{"formula": "amorphous InGaZnO4 of low density (5.53 g/cm³)", "case": "In atom (neighbours O at 2.04, 2.04, 2.07, 2.25 and 2.33 Å; nearest metal In at 3.08 Å; 3.67 Å from the defect) at an O vacancy (charge +1; the missing O was bonded to 2 In and 1 Ga; nearest metals Ga at 1.3 Å, In at 1.9 Å, In at 2.7 Å, Ga at 3.3 Å and Zn at 3.6 Å)", "xc": "LAK on r2SCAN geometries", "remark": "not checked against measurements; a learned potential made the glass; the isotropic part lacks core polarization; this form is never the stable one in HSE06", "A_iso(¹¹⁵In) [MHz]": 126, "smallest-magnitude principal value of the ¹¹⁵In hyperfine tensor [MHz]": 123, "principal value of A(¹¹⁵In) with the second-largest magnitude [MHz]": 123, "largest-magnitude principal value of the ¹¹⁵In hyperfine tensor [MHz]": 133}
{"formula": "non-crystalline In–Ga–Zn oxide with [In]:[Ga]:[Zn] = 2:1:1", "case": "In atom (neighbours O at 2.12, 2.12, 2.17 and 2.20 Å; nearest metal Zn at 3.08 Å; 1.89 Å from the defect) with the most spin in its sphere at an O vacancy (charge +1; the missing O was bonded to 1 In, 1 Ga and 1 Zn; nearest metals Ga at 1.7 Å, In at 1.9 Å, Zn at 2.0 Å, Ga at 3.2 Å and Zn at 3.5 Å)", "xc": "LAK on r2SCAN geometries", "remark": "not checked against measurements; a learned potential made the glass; the isotropic part lacks core polarization; this form is never the stable one in HSE06", "A_iso(¹¹⁵In) [MHz]": 1998, "smallest-magnitude principal value of the ¹¹⁵In hyperfine tensor [MHz]": 1924, "principal value of A(¹¹⁵In) with the second-largest magnitude [MHz]": 1928, "largest-magnitude principal value of the ¹¹⁵In hyperfine tensor [MHz]": 2142}
{"formula": "amorphous In-Ga-Zn oxide (In:Ga:Zn = 2:3:1)", "case": "In atom (neighbours O at 2.09, 2.10, 2.12, 2.21 and 2.31 Å; nearest metal Ga at 3.13 Å; 2.37 Å from the defect) at an O vacancy (charge +1; the missing O was bonded to 2 In and 2 Ga; nearest metals In at 2.0 Å, In at 2.4 Å, Ga at 2.4 Å, Ga at 2.7 Å and Zn at 3.1 Å)", "xc": "HSE06 on r2SCAN geometries", "remark": "not checked against measurements; a learned potential made the glass; it may ionize in a larger cell; this method's Ga and In couplings were 30 to 70% too small in two measured radicals; the isotropic part lacks core polarization; this form is never the stable one in HSE06", "A_iso(¹¹⁵In) [MHz]": 428, "smallest-magnitude principal value of the ¹¹⁵In hyperfine tensor [MHz]": 413, "principal value of A(¹¹⁵In) with the second-largest magnitude [MHz]": 415, "largest-magnitude principal value of the ¹¹⁵In hyperfine tensor [MHz]": 456}
{"formula": "non-crystalline In–Ga–Zn oxide with [In]:[Ga]:[Zn] = 3:1:1", "case": "metal with the most spin at an O vacancy (charge +1)", "xc": "LAK on r2SCAN geometries", "remark": "not checked against measurements; a learned potential made the glass; the isotropic part lacks core polarization; such forms are almost never the stable ones; some sites may ionize in a larger cell; some sites aren't minima in HSE06", "isotropic ¹¹⁵In hyperfine coupling (mean over 16 sites where that is In) [MHz]": 2481, "Fermi-contact term of the ¹¹⁵In hyperfine interaction (lowest value among 16 sites where that atom is In) [MHz]": 1148, "maximum isotropic ¹¹⁵In hyperfine coupling constant among 16 sites where that atom is In [MHz]": 6808, "scatter (1σ) of the isotropic ¹¹⁵In hyperfine coupling (over 16 sites where that is In) [MHz]": 1416, "isotropic ¹¹⁵In hyperfine coupling (mean over the 12 sites where it's bonded to 4 O) [MHz]": 2391, "isotropic ¹¹⁵In hyperfine coupling (mean over the 3 sites where it's bonded to 5 O) [MHz]": 1396}
{"formula": "amorphous In-Zn mixed oxide with a molar In-to-Zn ratio of 1:2", "case": "In atom (neighbours O at 2.04, 2.05, 2.15 and 2.15 Å; nearest metal In at 2.86 Å; 4.06 Å from the defect) at an O vacancy (charge +1; the missing O was bonded to 2 In and 2 Zn; nearest metals Zn at 2.1 Å, Zn at 2.2 Å, In at 2.3 Å, In at 2.6 Å and Zn at 3.3 Å)", "xc": "r2SCAN meta-GGA", "remark": "not checked against measurements; a learned potential made the glass; it may ionize in a larger cell; this method's Ga and In couplings were 30 to 70% too small in two measured radicals; the isotropic part lacks core polarization; this form is never the stable one in HSE06", "A_iso(¹¹⁵In) [MHz]": 1216, "smallest-magnitude principal value of the ¹¹⁵In hyperfine tensor [MHz]": 1172, "principal value of A(¹¹⁵In) with the second-largest magnitude [MHz]": 1182, "largest-magnitude principal value of the ¹¹⁵In hyperfine tensor [MHz]": 1294}
{"formula": "non-crystalline In–Ga–Zn oxide with [In]:[Ga]:[Zn] = 4:1:1", "case": "In atom (neighbours O at 2.09, 2.11, 2.12 and 2.17 Å; nearest metal In at 3.16 Å; 2.32 Å from the defect) with the most spin in its sphere at an O vacancy (charge +1; the missing O was bonded to 3 In and 1 Zn; nearest metals In at 2.2 Å, In at 2.3 Å, Zn at 2.6 Å, In at 2.6 Å and Ga at 3.3 Å)", "xc": "LAK on r2SCAN geometries", "remark": "not checked against measurements; a learned potential made the glass; it may ionize in a larger cell; the isotropic part lacks core polarization; this form is never the stable one in HSE06", "A_iso(¹¹⁵In) [MHz]": 2162, "smallest-magnitude principal value of the ¹¹⁵In hyperfine tensor [MHz]": 2113, "principal value of A(¹¹⁵In) with the second-largest magnitude [MHz]": 2117, "largest-magnitude principal value of the ¹¹⁵In hyperfine tensor [MHz]": 2255}
{"formula": "amorphous In-Ga mixed oxide with a molar In-to-Ga ratio of 2:1", "case": "In atom (neighbours O at 2.07, 2.10 and 2.14 Å; nearest metal Ga at 2.98 Å; 2.22 Å from the defect) with the most spin in its sphere at an O vacancy holding one H (charge 0; as H on metal; the missing O was bonded to 2 In and 2 Ga; nearest metals Ga at 1.9 Å, Ga at 2.1 Å, In at 2.2 Å, In at 2.6 Å and Ga at 3.4 Å)", "xc": "r2SCAN meta-GGA", "remark": "not checked against measurements; a learned potential made the glass; it may ionize in a larger cell; this method's Ga and In couplings were 30 to 70% too small in two measured radicals; the isotropic part lacks core polarization; this form is never the stable one in HSE06", "A_iso(¹¹⁵In) [MHz]": 4475, "smallest-magnitude principal value of the ¹¹⁵In hyperfine tensor [MHz]": 4393, "principal value of A(¹¹⁵In) with the second-largest magnitude [MHz]": 4396, "largest-magnitude principal value of the ¹¹⁵In hyperfine tensor [MHz]": 4636}
{"formula": "non-crystalline In–Ga–Zn oxide with [In]:[Ga]:[Zn] = 2:1:3", "case": "metal with the most spin at an O vacancy holding one H (charge 0; with one electron trapped on metals)", "xc": "HSE06 on r2SCAN geometries", "remark": "not checked against measurements; a learned potential made the glass; this method's Ga and In couplings were 30 to 70% too small in two measured radicals; the isotropic part lacks core polarization; such forms are almost never the stable ones; most sites may ionize in a larger cell", "isotropic ¹¹⁵In hyperfine coupling (mean over 4 sites where that is In) [MHz]": 3214, "Fermi-contact term of the ¹¹⁵In hyperfine interaction (lowest value among 4 sites where that atom is In) [MHz]": 1757, "maximum isotropic ¹¹⁵In hyperfine coupling constant among 4 sites where that atom is In [MHz]": 5491, "scatter (1σ) of the isotropic ¹¹⁵In hyperfine coupling (over 4 sites where that is In) [MHz]": 1653}
{"formula": "amorphous In-Ga-Zn oxide (In:Ga:Zn = 3:1:2)", "case": "In atom (neighbours O at 2.04, 2.08, 2.08 and 2.14 Å; nearest metal In at 3.24 Å; 4.4 Å from the defect) at an O vacancy (charge +1; the missing O was bonded to 1 In, 1 Ga and 2 Zn; nearest metals In at 1.8 Å, Zn at 2.2 Å, Zn at 2.6 Å, Ga at 3.0 Å and Ga at 3.6 Å)", "xc": "HSE06 on r2SCAN geometries", "remark": "not checked against measurements; a learned potential made the glass; this method's Ga and In couplings were 30 to 70% too small in two measured radicals; the isotropic part lacks core polarization; this form is never the stable one in HSE06", "A_iso(¹¹⁵In) [MHz]": 73.7, "smallest-magnitude principal value of the ¹¹⁵In hyperfine tensor [MHz]": 71.7, "principal value of A(¹¹⁵In) with the second-largest magnitude [MHz]": 72.2, "largest-magnitude principal value of the ¹¹⁵In hyperfine tensor [MHz]": 77.4}
{"formula": "non-crystalline In–Ga–Zn oxide with [In]:[Ga]:[Zn] = 4:2:3", "case": "In atom (neighbours O at 2.15, 2.15, 2.19, 2.23, 2.25 and 2.27 Å; nearest metal Zn at 3.03 Å; 4.32 Å from the defect) at an O vacancy (charge +1; the missing O was bonded to 1 In, 1 Ga and 1 Zn; nearest metals In at 1.5 Å, Zn at 2.1 Å, Zn at 2.8 Å, Ga at 3.2 Å and Ga at 3.4 Å)", "xc": "r2SCAN meta-GGA", "remark": "not checked against measurements; a learned potential made the glass; this method's Ga and In couplings were 30 to 70% too small in two measured radicals; the isotropic part lacks core polarization; this form is never the stable one in HSE06", "A_iso(¹¹⁵In) [MHz]": 66.0, "smallest-magnitude principal value of the ¹¹⁵In hyperfine tensor [MHz]": 65.0, "principal value of A(¹¹⁵In) with the second-largest magnitude [MHz]": 65.8, "largest-magnitude principal value of the ¹¹⁵In hyperfine tensor [MHz]": 67.1}
{"formula": "non-crystalline In–Ga–Zn oxide with [In]:[Ga]:[Zn] = 1:3:2", "case": "In atom (neighbours O at 2.18, 2.19, 2.20, 2.21, 2.24 and 2.31 Å; nearest metal In at 3.27 Å; 4.57 Å from the defect) at an O vacancy holding two H (charge +1; as one H on metal and a hydroxyl; the missing O was bonded to 2 Ga and 2 Zn; nearest metals Zn at 1.7 Å, Ga at 1.9 Å, Ga at 2.3 Å, Zn at 2.5 Å and Ga at 3.4 Å)", "xc": "HSE06 on r2SCAN geometries", "remark": "not checked against measurements; a learned potential made the glass; it may ionize in a larger cell; this method's Ga and In couplings were 30 to 70% too small in two measured radicals; the isotropic part lacks core polarization; this form is never the stable one in HSE06", "A_iso(¹¹⁵In) [MHz]": 250, "smallest-magnitude principal value of the ¹¹⁵In hyperfine tensor [MHz]": 246, "principal value of A(¹¹⁵In) with the second-largest magnitude [MHz]": 246, "largest-magnitude principal value of the ¹¹⁵In hyperfine tensor [MHz]": 257}
{"formula": "amorphous In-Zn oxide (In:Zn = 1:3)", "case": "In atom (neighbours O at 2.10, 2.13, 2.16, 2.20, 2.21 and 2.30 Å; nearest metal Zn at 2.94 Å; 3.99 Å from the defect) at interstitial H (charge 0; as H on metal; nearest metals Zn at 1.6 Å, Zn at 1.7 Å, Zn at 2.8 Å, In at 2.9 Å and Zn at 3.4 Å)", "xc": "HSE06 on r2SCAN geometries", "remark": "a learned potential made the glass; the structure isn't a minimum in HSE06; this method's Ga and In couplings were 30 to 70% too small in two measured radicals; the isotropic part lacks core polarization; this form is never the stable one in HSE06", "A_iso(¹¹⁵In) [MHz]": -59.7, "smallest-magnitude principal value of the ¹¹⁵In hyperfine tensor [MHz]": -59.3, "principal value of A(¹¹⁵In) with the second-largest magnitude [MHz]": -59.7, "largest-magnitude principal value of the ¹¹⁵In hyperfine tensor [MHz]": -60.3}
{"formula": "non-crystalline In–Ga–Zn oxide with [In]:[Ga]:[Zn] = 5:1:6", "case": "In atom (neighbours O at 2.05, 2.11, 2.13 and 2.19 Å; nearest metal Zn at 2.73 Å; 2.05 Å from the defect) at an O vacancy (charge +1; the missing O was bonded to 2 In and 2 Zn; nearest metals Zn at 2.0 Å, In at 2.0 Å, In at 2.1 Å, Zn at 2.2 Å and Zn at 3.1 Å)", "xc": "LAK on r2SCAN geometries", "remark": "not checked against measurements; a learned potential made the glass; it may ionize in a larger cell; the isotropic part lacks core polarization; this form is never the stable one in HSE06", "A_iso(¹¹⁵In) [MHz]": 1300, "smallest-magnitude principal value of the ¹¹⁵In hyperfine tensor [MHz]": 1242, "principal value of A(¹¹⁵In) with the second-largest magnitude [MHz]": 1249, "largest-magnitude principal value of the ¹¹⁵In hyperfine tensor [MHz]": 1409}
{"formula": "amorphous In-Zn mixed oxide with a molar In-to-Zn ratio of 1:1", "case": "In atom (neighbours O at 2.12, 2.15, 2.19, 2.26 and 2.32 Å; nearest metal Zn at 3.04 Å; 2.18 Å from the defect) with the most spin in its sphere at an O vacancy (charge +1; the missing O was bonded to 2 In and 3 Zn; nearest metals Zn at 1.9 Å, In at 2.2 Å, Zn at 2.4 Å, Zn at 2.6 Å and In at 2.6 Å)", "xc": "LAK on r2SCAN geometries", "remark": "not checked against measurements; a learned potential made the glass; it may ionize in a larger cell; the isotropic part lacks core polarization; this form is never the stable one in HSE06", "A_iso(¹¹⁵In) [MHz]": 1727, "smallest-magnitude principal value of the ¹¹⁵In hyperfine tensor [MHz]": 1663, "principal value of A(¹¹⁵In) with the second-largest magnitude [MHz]": 1666, "largest-magnitude principal value of the ¹¹⁵In hyperfine tensor [MHz]": 1853}
{"formula": "amorphous In-Zn mixed oxide with a molar In-to-Zn ratio of 5:1", "case": "In atom (neighbours O at 2.13, 2.14, 2.17, 2.22, 2.26 and 2.27 Å; nearest metal In at 3.14 Å; 3.04 Å from the defect) at interstitial H (charge 0; as H on metal; nearest metals Zn at 1.9 Å, Zn at 2.8 Å, Zn at 3.0 Å, In at 3.0 Å and In at 3.1 Å)", "xc": "HSE06 on r2SCAN geometries", "remark": "a learned potential made the glass; this method's Ga and In couplings were 30 to 70% too small in two measured radicals; the isotropic part lacks core polarization; this form is never the stable one in HSE06", "A_iso(¹¹⁵In) [MHz]": -41.4, "smallest-magnitude principal value of the ¹¹⁵In hyperfine tensor [MHz]": -40.7, "principal value of A(¹¹⁵In) with the second-largest magnitude [MHz]": -41.3, "largest-magnitude principal value of the ¹¹⁵In hyperfine tensor [MHz]": -42.3}
{"formula": "amorphous In-Ga-Zn oxide (In:Ga:Zn = 1:1:2)", "case": "In atom (neighbours O at 2.01, 2.11, 2.20, 2.25 and 2.26 Å; nearest metal Zn at 2.96 Å; 2.32 Å from the defect) at an O vacancy (charge +1; the missing O was bonded to 1 In, 1 Ga and 2 Zn; nearest metals Zn at 1.7 Å, Zn at 2.0 Å, In at 2.3 Å, Ga at 2.9 Å and Ga at 3.7 Å)", "xc": "r2SCAN meta-GGA", "remark": "not checked against measurements; a learned potential made the glass; this method's Ga and In couplings were 30 to 70% too small in two measured radicals; the isotropic part lacks core polarization; this form is never the stable one in HSE06", "A_iso(¹¹⁵In) [MHz]": 92.0, "smallest-magnitude principal value of the ¹¹⁵In hyperfine tensor [MHz]": 75.0, "principal value of A(¹¹⁵In) with the second-largest magnitude [MHz]": 80.0, "largest-magnitude principal value of the ¹¹⁵In hyperfine tensor [MHz]": 121}
{"formula": "amorphous In-Zn mixed oxide with a molar In-to-Zn ratio of 1:5", "case": "In atom (neighbours O at 2.07, 2.10, 2.12, 2.21 and 2.27 Å; nearest metal Zn at 2.98 Å; 4.36 Å from the defect) at interstitial H (charge 0; as H on metal; nearest metals Zn at 1.7 Å, Zn at 1.8 Å, Zn at 2.9 Å, Zn at 3.2 Å and Zn at 3.2 Å)", "xc": "r2SCAN meta-GGA", "remark": "a learned potential made the glass; this method's Ga and In couplings were 30 to 70% too small in two measured radicals; the isotropic part lacks core polarization; this form is never the stable one in HSE06", "A_iso(¹¹⁵In) [MHz]": -28.8, "smallest-magnitude principal value of the ¹¹⁵In hyperfine tensor [MHz]": -27.1, "principal value of A(¹¹⁵In) with the second-largest magnitude [MHz]": -29.2, "largest-magnitude principal value of the ¹¹⁵In hyperfine tensor [MHz]": -30.3}
{"formula": "amorphous In-Ga oxide (In:Ga = 1:2)", "case": "In atom (neighbours O at 2.08, 2.09, 2.21, 2.27, 2.27 and 2.41 Å; nearest metal Ga at 3.09 Å; 4.67 Å from the defect) at an O vacancy (charge +1; the missing O was bonded to 1 In and 2 Ga; nearest metals In at 2.1 Å, Ga at 2.3 Å, Ga at 2.4 Å, In at 3.1 Å and Ga at 3.5 Å)", "xc": "LAK on r2SCAN geometries", "remark": "not checked against measurements; a learned potential made the glass; the isotropic part lacks core polarization; this form is never the stable one in HSE06", "A_iso(¹¹⁵In) [MHz]": 68.7, "smallest-magnitude principal value of the ¹¹⁵In hyperfine tensor [MHz]": 67.4, "principal value of A(¹¹⁵In) with the second-largest magnitude [MHz]": 68.1, "largest-magnitude principal value of the ¹¹⁵In hyperfine tensor [MHz]": 70.8}
{"formula": "non-crystalline In–Ga–Zn oxide with [In]:[Ga]:[Zn] = 2:1:2", "case": "In atom (neighbours O at 2.11, 2.14, 2.15 and 2.30 Å; nearest metal Ga at 2.97 Å; 1.7 Å from the defect) with the most spin in its sphere at an O vacancy (charge +1; the missing O was bonded to 2 In and 1 Ga; nearest metals In at 1.7 Å, In at 2.1 Å, Ga at 2.1 Å, Ga at 3.2 Å and Zn at 3.4 Å)", "xc": "HSE06 on r2SCAN geometries", "remark": "not checked against measurements; a learned potential made the glass; it may ionize in a larger cell; this method's Ga and In couplings were 30 to 70% too small in two measured radicals; the isotropic part lacks core polarization; this form is never the stable one in HSE06", "A_iso(¹¹⁵In) [MHz]": 2674, "smallest-magnitude principal value of the ¹¹⁵In hyperfine tensor [MHz]": 2601, "principal value of A(¹¹⁵In) with the second-largest magnitude [MHz]": 2608, "largest-magnitude principal value of the ¹¹⁵In hyperfine tensor [MHz]": 2814}